Simulation summary

HSE06 ΔSCF on r²SCAN geometries gives an O atom (neighbours Ga at 1.86 Å (which has 4 O), Ga at 1.88 Å (4 O), In at 2.43 Å (6 O)) in In-Ga-O in the amorphous phase (In:Ga at. ratio 3:1) (defect-free, quenched sample 2) (remark: not checked against measurements; a learned potential made the glass) an O 1s BE shift vs. mean O BE of the defect-free film of 0.26 eV.

r²SCAN+rVV10 predicts that a Zn atom (bonded to 2 C) of gaseous diethylzinc (ZnEt2) (isolated molecule) has an internuclear distance of the zinc-carbon bond of 1.93 Å.

r²SCAN on r²SCAN+rVV10 geometries gives reacted Al2Cl6 (split into Al2Cl5 (on Cu) and Cl (on Cu)) on clean Cu(111) (coverage 1.14 per nm²) (remark: other products may be lower) a work function of the adsorbate-covered surface of 5.23 eV.

r²SCAN molecular dynamics predicts that one impact of a neutral 15 eV He atom on clean W(100) (incident along the normal, on a line that passes 1.41 Å from W at the top and 1.74 Å from W at the top, slab at 0 K, depths below the host's highest atom, negative above it) (remark: one trajectory, not a mean) has a kinetic energy of the substrate at t = 84.8 fs of 0.67 eV.